| Crystal | Symmetry | Functional | Remark | Energy of formation [eV/atom] | lab value |
|---|---|---|---|---|---|
| Co4CuV5 | P4/mmm, no. 123 | PET-OMat-S (machine-learned potential) | - | -0.1 | - |
| Ti5Ge | P-62m, no. 189 | DFT-LDA | doubtful: it includes the strain energy of another functional's geometry | -0.2 | - |
| NbTiSc2Ge2 | P-4m2, no. 115 | OFR2 | doubtful: it includes the strain energy of another functional's geometry | -0.7 | - |
| Hg6NbZr | Amm2, no. 38 | PET-MAD-S 1.6 (machine-learned potential) | - | 0.1 | - |
| Zr3Hf2N4 | P-3m1, no. 164 | rVV10 | doubtful: it includes the strain energy of another functional's geometry | -1.6 | - |
| KF2H | R-3m | r²SCAN | - | -2.4 | KF2H (I4/mcm): formation enthalpy -219.98 kcal/mol (298 K) |
| Ge2PtSe2Te2 | C2/m, no. 12 | r²SCAN+rVV10 | - | -0.3 | - |
| Mo2WTe6 | C2/m, no. 12 | r²SCAN | doubtful: it includes the strain energy of another functional's geometry | -0.1 | - |
| V2Ce | P6/mmm, no. 191 | DFT-LDA | - | 0.6 | - |
| ZnHg5S2Te4 | P3m1, no. 156 | PET-MAD-S 1.6 (machine-learned potential) | - | -0.3 | - |
| WCrV8 | C2/m, no. 12 | MACE-MPA-0 (machine-learned potential) | - | 0.0 | - |
| SnCd3Si2O8 | C2/m, no. 12 | BEEF-vdW | doubtful: it includes the strain energy of another functional's geometry | -1.8 | - |